Simulation summary

- TaMoC2 [P4/mmm, No. 123]: AM05 formation energy -0.31 eV/atom
- LaNi2Sn2 [I4/mmm]: GGA-PBE formation energy -0.44 eV/atom
- CaCo6As4 [P-6m2, No. 187]: GGA-PBE formation energy -0.39 eV/atom
- Cr3AlB6O15 [R3]: PBE+U formation energy -2.75 eV/atom
- Mg7Sn [P-6m2]: GGA-PBE (remark: doubtful: it includes the strain energy of another functional's geometry) formation energy -0.04 eV/atom
- Ta2NbN3 [Amm2, No. 38]: GGA-PBEsol formation energy -1.33 eV/atom
- Ga3P2As [P3m1]: PBEsol+D3(BJ)-ATM formation energy -0.34 eV/atom
- In4P2AsSb [Amm2]: PET-OMat-S (machine-learned potential) formation energy -0.17 eV/atom
- SnSi6C7 [I-4m2]: LDA (remark: doubtful: it includes the strain energy of another functional's geometry) formation energy -0.06 eV/atom
- Li2AgTl [Fm-3m, No. 225]: PET-OMat-S (machine-learned potential) formation energy -0.24 eV/atom
- ordered BiTe0.5Se0.5 [P3m1, No. 156]: LDA (remark: doubtful: it includes the strain energy of another functional's geometry) formation energy -0.22 eV/atom
- Si3P4 [P31c, No. 159]: PBE+D3 (remark: doubtful: it includes the strain energy of another functional's geometry) formation energy -0.03 eV/atom